Simulation summary

* orthorhombic SnPd3Sr3 in Cmcm: r2SCAN electrons per atom (filled shells, Pd 4d) 9.6, band centre from the Fermi level (filled shells, Pd 4d) -2.81 eV, electrons per atom (filled shells, Sn 5s) 1.6, band centre from the Fermi level (filled shells, Sn 5s) -7.36 eV, electrons per atom (filled shells, Sn 5p) 3.4, band centre from the Fermi level (filled shells, Sn 5p) -2.32 eV
* tetragonal Ga4IrNi3 in I4/mmm: r2SCAN resistivity times mean free path along worst axis 20.8 ×10⁻¹⁶ Ω m², spin polarisation of current 29 %
* monoclinic C7H6AgF3N4O3S in P21: r2SCAN+rVV10 mean Bader charge (F) -0.68 e
* hexagonal Hf3B2Bi in P63/mmc: r2SCAN states at the Fermi level 0.26 per eV per atom
* orthorhombic In11Pd6Y5 in Cmmm: r2SCAN resistivity times mean free path along worst axis 57.2 ×10⁻¹⁶ Ω m²
* orthorhombic Sn2Al2SrBa2 in Immm: r2SCAN mean Bader basin volume (Ba) 32.9 Å³, mean Bader basin volume (Sr) 22.9 Å³, mean Bader basin volume (Al) 23.5 Å³, mean Bader basin volume (Sn) 51.4 Å³
* trigonal GaLuTeO6 in P312: HSE06 calculated least direct gap 5.24 eV, calculated band gap with spin-orbit coupling 5.05 eV, calculated least direct gap with spin-orbit coupling 5.24 eV
* hexagonal Au3La2As3 in P63/mcm: r2SCAN+rVV10 interband ε2 (3 eV) 11, interband ε2 (5 eV) 7.1
* triclinic C6H9IS3 in P-1: r2SCAN+rVV10 distance to the next valence band 0.00 eV
* tetragonal Mn4ZrYGe4 in P4/mmm: r2SCAN wavelength (dip in reflectance) 510 nm, reflectance (dip in reflectance) 44 %
* trigonal Ca2BaO3 in P-3m1: r2SCAN electron density of states mass 1.5 m_e, effective density of conduction states at 300 K 4.4e+19 per cm³, distance to the next conduction band 2.38 eV, hole mass 1.6 m_e, hole density of states mass 1.6 m_e, effective density of valence states at 300 K 5.2e+19 per cm³
* tetragonal Mo4AmCeLi2O16 in P-4: HSE06 calculated band gap 1.89 eV
* hexagonal Na3LaMn3O15As3 in P63/m: r2SCAN+U Curie temperature 44 K, mean field temperature 146 K, Curie Weiss temperature 146 K, magnon bandwidth 39 meV, spin wave stiffness 18 meV Å², exchange stiffness 0.26 pJ/m
* monoclinic Ta2Ti4C3S3 in C2/c: r2SCAN nearest neighbours (Ti–C) 2.14 Å, nearest neighbours (Ta–C) 2.15 Å, nearest neighbours (Ti–S) 2.52 Å
* SrRh2SnBi in P4/nmm: r2SCAN mean Bader basin volume (Sr) 19.1 Å³, mean Bader basin volume (Rh) 23.4 Å³, mean Bader basin volume (Sn) 22.1 Å³, mean Bader basin volume (Bi) 26.7 Å³
* Na3Er2PuS6 in C2/m: r2SCAN (remark: 4f levels left out) energy above hull 3 meV/atom, density 5.12 g/cm³, net moment without 4f moments 0.00 μB per formula unit